{"formula": "gaseous Rh(O)H", "case": "name: hydridooxorhodium", "xc": "ωB97X-D3(BJ)", "r(Rh-O) [angstrom]": 1.671, "r(Rh-H) [angstrom]": 1.566, "θ(H–Rh–O) [°]": 104}
{"formula": "the gas-phase protolysis Rh(Me-amd)(CO)2 + CH3OH → Rh(CH3O)(CO)2 + HMe-amd", "case": "HMe-amd: N,N'-dimethylacetamidine, Me-amd: N,N'-dimethylacetamidinate", "xc": "ωB97X-D3(BJ)", "length of the newly formed Rh–O bond in the first product [angstrom]": 1.88, "MBO of the newly formed Rh–O bond in product 1": 0.69, "Hirshfeld stockholder charge on the first product's rhodium atom [e]": 0.31, "length of the newly formed H–N bond in the second product [angstrom]": 1.00, "Mayer's bond order for the new hydrogen-nitrogen bond in the second-listed product": 0.97}
{"formula": "gas-phase oxygen atom transfer reaction RhCl(CO)₂ + N₂O → RhOCl(CO)₂ + N₂", "xc": "ωB97X-D3(BJ)", "length of the newly formed Rh–O bond in the first product [angstrom]": 1.78, "MBO of the newly formed Rh–O bond in product 1": 1.43, "Hirshfeld stockholder charge on the first product's rhodium atom [e]": 0.32}
{"formula": "gas-phase ligand exchange Rh(acac)3 + BH3 → RhH(acac)2 + BH2OC(CH3)(CHC(CH3)(O))", "case": "acac: acetylacetonate", "xc": "ωB97X-D3(BJ)", "length of the first reactant's rhodium–oxygen bond undergoing reaction [angstrom]": 2.00, "Rh–O Mayer bond order in the first reactant (reacting bond)": 1.11, "Hirshfeld partial charge on the Rh atom of the first reactant [e]": 0.56, "length of the boron–hydrogen bond that reacts in the second reactant [angstrom]": 1.20, "B–H Mayer bond order in the second reactant (reacting bond)": 0.98, "Hirshfeld charge on B in the second reactant [e]": 0.18}
{"formula": "gaseous Rh(hfac)(CO)2", "case": "name: dicarbonyl(hexafluoroacetylacetonato)rhodium", "xc": "ωB97X-D3(BJ)", "centre-to-ligand Rh–O distance [angstrom]": 2.048, "centre-to-ligand Rh–C distance [angstrom]": 1.864, "C–Rh–C angle [°]": 91, "smallest C–Rh–O bond angle [°]": 90, "largest ∠C–Rh–O [°]": 179, "O–Rh–O angle [°]": 89}
{"formula": "gaseous Rh(hfac)⁻", "case": "doublet, anion of: (hexafluoroacetylacetonato)rhodium", "xc": "ωB97X-D3(BJ)", "centre-to-ligand Rh–O distance [angstrom]": 2.035, "O–Rh–O angle [°]": 104}
{"formula": "intermediate of the gas-phase silylation Rh(C2H4)2(acac) + Si2H6 → Rh(C2H4)2(SiH3) + SiH3OC(CH3)(CHC(CH3)(O))", "case": "singlet, whose only reacting bonds are the old Rh-O and the new Rh-Si; acac: acetylacetonate", "xc": "ωB97X-D3(BJ)", "rhodium–oxygen distance for the bond that the reaction cleaves [angstrom]": 2.05, "rhodium-oxygen bond order from Mayer analysis for the bond that the reaction breaks": 0.82, "length of the silicon–silicon bond that breaks during the reaction [angstrom]": 2.95, "Si–Si Mayer bond order (breaking bond)": 0.15, "Rh–Si distance (bond formed in the reaction) [angstrom]": 2.32, "Rh-Si Mayer bond order (bond formed by the reaction)": 0.91}
{"formula": "gaseous Rh(hfac)(cod)", "case": "cod: 1,5-cyclooctadiene, hfac: hexafluoroacetylacetonato", "xc": "PBE0-D3(BJ)", "R(Rh-O), central atom-ligand [angstrom]": 2.054, "minimum Rh-C distance from the central atom to a ligand [angstrom]": 2.093, "longest center-to-ligand Rh-C distance [angstrom]": 2.107, "intrinsic atomic orbital charge on the central Rh [e]": 0.65, "Bader charge of the central Rh atom [e]": 0.67}
{"formula": "the product complex of the gas-phase ligand exchange Rh(acac)(cod) + Si2H6 → RhH(cod) + CH3C(O)CHC(CH3)OSiH2SiH3", "case": "singlet; acac: acetylacetonate, cod: 1,5-cyclooctadiene", "xc": "ωB97X-D3(BJ)", "rhodium–oxygen distance for the bond that the reaction cleaves [angstrom]": 3.29, "rhodium-oxygen bond order from Mayer analysis for the bond that the reaction breaks": 0.00, "silicon–hydrogen distance for the bond that the reaction cleaves [angstrom]": 1.90, "silicon-hydrogen bond order from Mayer analysis for the bond that the reaction breaks": 0.33, "Rh–H distance (bond formed in the reaction) [angstrom]": 1.59, "Rh-H Mayer bond order (bond formed by the reaction)": 0.62}
{"formula": "gaseous Rh(thd)(CO)2", "case": "thd: 2,2,6,6-tetramethyl-3,5-heptanedionato", "xc": "PBE0-D3(BJ)", "R(Rh-O), central atom-ligand [angstrom]": 2.017, "R(Rh-C), central atom-ligand [angstrom]": 1.838, "intrinsic atomic orbital charge on the central Rh [e]": 0.52, "Bader charge of the central Rh atom [e]": 0.75}
{"formula": "gaseous Rh(OAc)2", "case": "name: bis(acetato)rhodium", "xc": "ωB97X-D3(BJ)", "centre-to-ligand Rh–O distance [angstrom]": 2.072, "smallest ∠(O–Rh–O) [°]": 63, "∠(O–Rh–O)_max [°]": 180}
{"formula": "gaseous Rh(acac)(C2H4)2⁺", "case": "doublet, cation of: (acetylacetonato)bis(ethylene)rhodium", "xc": "ωB97X-D3(BJ)", "centre-to-ligand Rh–O distance [angstrom]": 1.980, "centre-to-ligand Rh–C distance [angstrom]": 2.228, "C2H4-Rh-C2H4 angle [degrees]": 98, "smallest C2H4-Rh-O angle [degrees]": 85, "largest C2H4-Rh-O angle [degrees]": 178, "O–Rh–O angle [°]": 93}